Crystal	Symmetry	System	Method	Remark	Result
ZnGaInO₄	P2/m	v_O-Si_Ga associate, with its cations ordered, on the O site with 2 Ga + 2 Zn neighbours at a mean 1.99 Å, net spin 1 μB at charge +2 and 0 μB at charge +1, in a metastable form at charge +2	hybrid DFT (HSE06)	one charge is never the lowest (negative U); the pair isn't bound at some charges; such barriers missed their lab check, and real ones can be far lower	Marcus capture barrier (electron capture at charge +2) 0.00 eV; classical capture barrier from the configuration-coordinate curves (hole capture at charge +1) 0.03 eV; Marcus capture barrier (hole capture at charge +1) 0.04 eV
gas-phase reaction MgEt2 → MgEt + Et	-	-	ωB97M-V//PBE0-D3(BJ)	not checked against measurements	bond dissociation enthalpy at 298 K 236.0 kJ/mol; Gibbs energy of reaction at 298 K and 1 bar 185 kJ/mol; Gibbs energy of reaction at 500 K and 1 bar 149 kJ/mol; Gibbs energy of reaction at 700 K and 1 bar 113 kJ/mol
the aqueous cleavage of the Si-C bond of Si(OH)2F-CH2SiH3 (a cluster model of SiC or SiCO) by HF	-	3 further explicit waters, etchant at 1 mol/L, a second alternative to the lowest path found, associative path	ωB97M-V/C-PCM//B3LYP-D4	this method missed its lab check	Gibbs energy barrier at 25 °C (largest rise from the reactants or any minimum reached first) 157.7 kJ/mol
Al(111) with 3.6 F/nm² on the terrace	-	etch step *AlF2 + *F → AlF3(g) (the Al is an adatom, and takes F from the terrace), 1.10 nm² cell	RPBE//r2SCAN+rVV10	not checked against measurements	reaction energy (to the separated products) -0.04 eV; reaction energy (to the adsorbed products, before desorption) -0.49 eV; desorption energy of the gaseous product 0.45 eV; reaction energy (to the adsorbed product in its lowest form found) -0.85 eV; desorption energy of the gaseous product (from its lowest adsorbed form found) 0.82 eV
bare Ru(0001)	-	HfCl4 adsorbed on a full inhibitor layer of methanethiol (bound by MeSH → CH3S* + ½ H2; 6.3 per nm²), 1.57 nm² cell	transition-state theory on r2SCAN+rVV10	not checked against measurements; the inhibitors move aside, over an unknown barrier; with estimated vibrations	Arrhenius activation energy of molecular desorption (250 °C) 1.17 eV; log10 of the prefactor of molecular desorption in s⁻¹ (250 °C) 17.6; log10 of the rate constant of molecular desorption in s⁻¹ (150 °C) 3.6; log10 of the rate constant of molecular desorption in s⁻¹ (250 °C) 6.3; log10 of the rate constant of molecular desorption in s⁻¹ (350 °C) 8.1
amorphous InGaZnO_x (In/Ga/Zn molar ratio 10/1/1)	-	In atom (bonded to 6 O; 3.26 Å from the defect) at interstitial H (charge -1; as H on metal; nearest metals Zn at 1.8 Å, In at 2.0 Å, In at 2.1 Å, Zn at 3.2 Å and In at 3.3 Å)	LAK on r2SCAN geometries	such values missed their lab check, which had only other elements; a learned potential made the glass; usually not the lowest form at this charge	quadrupole coupling C_Q of ¹¹⁵In 150 MHz
amorphous In-Ga-Zn oxide (In:Ga:Zn = 2:1:2)	-	O atom (of a hydroxyl; neighbours Zn at 2.11 Å (which has 4 O), In at 2.28 Å (5 O), In at 2.48 Å (5 O); H at 0.982 Å; 0.98 Å from the defect) at interstitial H (charge +1; as a hydroxyl; nearest metals In at 2.5 Å, Zn at 2.7 Å, In at 2.8 Å, Ga at 2.9 Å and In at 3.1 Å)	r2SCAN ΔSCF	a learned potential made the glass; without the cell's charged background, about 0.2 eV higher per unit of positive charge	core-level O 1s binding-energy shift (relative to its element's mean in the defect-free film) 1.18 eV
fluorinated β-Ga2O3(010), with 11.6 F per nm²	-	ligand transfer F* + AlCl(CH3)2 → Cl* + AlF(CH3)2, which hands Cl to a top Ga atom (originally bonded to 3 F and 2 O; already with 1 Cl in place of as many F), 1.37 nm² cell	ωB97M-V//r2SCAN+rVV10	r2SCAN+rVV10 missed its lab check on barriers; a higher saddle may lie on the way; the surface is metastable, as it has a lower form	activation barrier (from the adsorbed state) 0.41 eV; transition-state energy (relative to the separated reactants) -1.67 eV